compound & space group & functional & result \\
\hline
Ti5MoGa3 & P63/mcm, hexagonal & r²SCAN & first-neighbor distance r(Ti–Ga) 2.59 Å; first-neighbor distance r(Mo–Mo) 2.69 Å; first-neighbor distance r(Ti–Ti) 2.69 Å \\
K8CaSe6 & I-42m, tetragonal & r2SCAN+rVV10 & first-neighbor distance r(Se–Se) 2.81 Å; first-neighbor distance r(Ca–Se) 2.91 Å; first-neighbor distance r(K–Se) 3.29 Å \\
IrCu7 & Fm-3m & r²SCAN & first-neighbor distance r(Cu–Cu) 2.56 Å; first-neighbor distance r(Ir–Cu) 2.56 Å \\
Rb2TlCeSe4 & P2/m, monoclinic & r2SCAN+rVV10 & first-neighbor distance r(Tl–Se) 2.91 Å; first-neighbor distance r(Ce–Se) 2.93 Å; first-neighbor distance r(Rb–Se) 3.39 Å \\
LiNb2Cl6 & C2/m, monoclinic & r2SCAN+rVV10 & first-neighbor distance r(Li–Cl) 2.44 Å; first-neighbor distance r(Nb–Cl) 2.48 Å \\
Pd5SnSe & P4/mmm, tetragonal & r²SCAN & first-neighbor distance r(Pd–Se) 2.58 Å; first-neighbor distance r(Pd–Pd) 2.81 Å; first-neighbor distance r(Pd–Sn) 2.81 Å \\
KHgAuS2 & P2/c & r2SCAN+rVV10 & first-neighbor distance r(Au–S) 2.31 Å; first-neighbor distance r(Hg–S) 2.63 Å; first-neighbor distance r(K–S) 3.18 Å \\
Co4InSe8 & F-43m, cubic & r²SCAN & first-neighbor distance r(Co–Se) 2.36 Å; first-neighbor distance r(In–Se) 2.54 Å \\